{"compound": "chalcopyrite CuGaS2", "system": "(110) surface, thickness t = 11.3 Å", "method": "r2SCAN", "electron affinity [eV]": 3.8}
{"compound": "ilmenite-type CaSnO3", "system": "(0001) surface, thickness t = 5.1 Å", "method": "PBEsol", "electron affinity [eV]": 1.2}
{"compound": "Hf2 S3 Se3 Zr1", "system": "neutral antisite S on the Se sublattice (next to 1 Hf and 2 Zr) in a sheet, calculated in a cell of 27 atoms", "method": "LDA", "electron affinity [eV]": 5.4}
{"compound": "Bi2SSeTe", "space_group": "R3m", "system": "sheet, 3 layers", "method": "HSE06@PBE", "remark": "doubtful", "electron affinity [eV]": 4.4}
{"compound": "CsRbH2", "space_group": "R-3m", "system": "(11-20) surface, 10.7 Å film", "method": "HSE06", "electron affinity [eV]": 0.7}
{"compound": "C1 Ge2 Sn3", "space_group": "P3m1", "system": "(11-20) surface, thickness t = 8.1 Å", "method": "PBE", "electron affinity [eV]": 4.2}
{"compound": "LuNaSSe", "space_group": "I41md", "system": "(100) surface, 11.2 Å film", "method": "vdW-DF-cx", "electron affinity [eV]": 2.9}
{"compound": "Se1 Te1 V1", "space_group": "P-3m1", "system": "nanosheet, 1-layer", "method": "PBE+D3(BJ)", "remark": "doubtful", "electron affinity [eV]": 5.2}
{"compound": "YNaOS", "space_group": "P3m1", "system": "(11-20) surface, 8.5 Å film", "method": "LDA", "electron affinity [eV]": 2.4}
{"compound": "Ag1 Ba2 Sb1", "space_group": "Fm-3m", "system": "(110) surface, thickness t = 14.8 Å", "method": "revPBE+D3(BJ)", "electron affinity [eV]": 2.5}
{"compound": "Ag1 Cu1 S1", "space_group": "Cmcm", "system": "(010) surface, thickness t = 13.4 Å", "method": "r2SCAN", "electron affinity [eV]": 4.4}
{"compound": "Br3 In1", "space_group": "C2/m", "system": "nanosheet, 2-layer-thick film", "method": "LAK", "electron affinity [eV]": 4.0}
{"compound": "ordered Si0.5Ge0.5", "space_group": "C2/c", "system": "(001) surface, H-capped slab of thickness 4.8 Å", "method": "PBEsol", "electron affinity [eV]": 3.1}
{"compound": "ordered LaGa0.5Al0.5O3", "space_group": "R-3", "system": "(11-20) surface, thickness t = 10.8 Å", "method": "LDA", "electron affinity [eV]": 3.2}
{"compound": "N2 Si1 Zn1", "space_group": "R3m", "system": "(11-20) surface, thickness t = 7.7 Å", "method": "PBE", "electron affinity [eV]": 4.3}
{"compound": "ordered Mg0.5Hg0.5Se0.5Te0.5", "space_group": "P3m1", "system": "(11-20) surface, thickness t = 8.9 Å", "method": "HSEsol", "electron affinity [eV]": 4.3}
{"compound": "zinc blende SnC", "space_group": "F-43m", "system": "(110) surface, H-capped slab of thickness 9.0 Å", "method": "WC", "electron affinity [eV]": 2.7}
{"compound": "Cd3 S1 Se1 Te1", "space_group": "Imm2", "system": "(010) surface, thickness t = 4.4 Å", "method": "PBE", "electron affinity [eV]": 3.8}
{"compound": "Pb1 S1 Se1 Zn1", "space_group": "P3m1", "system": "(11-20) surface, thickness t = 3.9 Å", "method": "HSE06", "remark": "doubtful: the cells may differ in a second way, such as a distortion that only some of them made, so their differences needn't come from the stated change", "electron affinity [eV]": 2.3}
{"compound": "Cu2AlGaO4", "space_group": "P-3m1", "system": "(11-20) surface, 7.4 Å film", "method": "PBE+D3(BJ)", "electron affinity [eV]": 3.9}
{"compound": "Pb5S4Te", "space_group": "C2/m", "system": "(010) surface, 6.5 Å film", "method": "r2SCAN", "electron affinity [eV]": 4.2}
{"compound": "Ag1 Au1 I2", "space_group": "R3m", "system": "(11-20) surface, thickness t = 6.8 Å", "method": "revPBE", "remark": "doubtful: the cells may differ in a second way, such as a distortion that only some of them made, so their differences needn't come from the stated change", "electron affinity [eV]": 3.6}
{"compound": "F2 N2 Si1 Zr1", "system": "(010)-oriented film, thickness ≈ 7 Å, indices referred to the ordered cell, H substituted for the outermost F", "method": "HSE06@PBE", "electron affinity [eV]": 2.4}
{"compound": "In2AsSb", "space_group": "Pmn21", "system": "(100) surface, 4.5 Å film", "method": "rev-vdW-DF2", "electron affinity [eV]": 4.0}
{"compound": "Hf1 O2", "system": "(001)-oriented film, about 8 Å thick, with silicon in place of the outermost hafnium", "method": "PBE", "electron affinity [eV]": 3.8}
{"compound": "Cl2 Sr1", "space_group": "Pnnm", "system": "(010) surface, thickness t = 16.6 Å", "method": "PBEsol", "electron affinity [eV]": 2.5}
{"compound": "Ta2O5", "space_group": "Cmmm", "system": "(010) surface, 6.5 Å film", "method": "r²SCAN+D3(BJ)-ATM", "electron affinity [eV]": 3.5, "measured": "Ta2O5 (phase not stated): electron affinity 3.3 eV"}
{"compound": "S1 Sb2 Se1 Te1", "system": "nanosheet", "method": "PBEsol", "remark": "doubtful", "electron affinity [eV]": 5.0}
{"compound": "BiI3", "space_group": "P-31m", "system": "sheet, 2 layers", "method": "LDA", "electron affinity [eV]": 4.4}
{"compound": "C1 Ge1 Si2", "space_group": "Pmn2_1", "system": "(100) surface, thickness t = 10.0 Å", "method": "r2SCAN", "electron affinity [eV]": 4.5}
{"compound": "CsCl-type CsH", "system": "(110) surface, thickness t = 13.6 Å", "method": "HSEsol", "electron affinity [eV]": 0.7}
{"compound": "ordered Bi2S0.5Se1.5Te", "space_group": "C2/m", "system": "nanosheet, 2-layer-thick film", "method": "PBE+D3(BJ)", "electron affinity [eV]": 4.8}